[HSE06] Ba2Sr2P2O (I4/mmm) (remark: without LO-TO splitting): highest optical phonon frequency at Γ = 337 1/cm
[PET-OMat-S (machine-learned potential)] Nb2RuCo (P4/mmm) (remark: without LO-TO splitting): highest optical phonon frequency at Γ = 235 1/cm